{"formula": "P41212 SiO2 (101) (distorted by relaxation)/P63/mmc Ti (0001)", "xc": "r²SCAN+rVV10", "remark": "an idealized interface; this method failed its lab check", "inverse areal capacitance of the interface with ions held fixed [m²/F]": -3.5, "EOT increase with ions held fixed [Å]": -1.2}
{"formula": "H-terminated diamond (111) covered by NiSi", "xc": "r²SCAN with HSE06 band edges", "remark": "this method failed its lab check", "n-type SBH [eV]": 4.77, "p-type SBH [eV]": 0.52}
{"formula": "monolayer SnSe2 on AuIn2(111)", "xc": "r²SCAN+rVV10", "unrelaxed W_sep [J/m²]": 0.816, "interface distance d [Å]": 2.298, "work function Φ of the contact [eV]": 4.244, "shift of the vacuum level caused by the 2D overlayer [eV]": 0.830}
{"formula": "Cu (001)/baddeleyite-type ZrO2 (111)", "xc": "r²SCAN+rVV10 with HSE06 band edges", "n-type SBH [eV]": 1.27, "measured": "Cu on ZrO2: Schottky barrier for electrons 3.25 eV (ALD film on (100) Si, internal photoemission)"}
{"formula": "Sr in hcp Co at 800 K", "xc": "r2SCAN meta-GGA", "free energy change per solute atom on segregation from the bulk to grain boundaries [eV]": -1.826, "GB segregation energy at the energetically preferred site [eV]": -1.623, "volume change per solute atom [Å3]": 17.332}
{"formula": "Ia-3 Sc2O3 (100) on P63mc CdS (11-20)", "xc": "r²SCAN+rVV10 with HSE06 band edges", "barrier height for holes going from the film to the substrate [eV]": -0.89, "barrier height for electrons going from the substrate to the film [eV]": 2.60}
{"formula": "amorphous Sr0.7Hf0.3O1.3 in contact with Si", "xc": "dielectric-dependent PBE0", "remark": "a learned potential made the glass; this method failed its lab check", "calculated band-gap energy of the gate insulator [eV]": 5.323}
{"formula": "Pnma LaYO3 (100)/Pnnm OsSb2 (010)", "xc": "r²SCAN+rVV10", "ideal work of separation [J/m²]": 0.83, "d_min (film–substrate) [Å]": 2.09, "interface dipole [eV]": -0.86}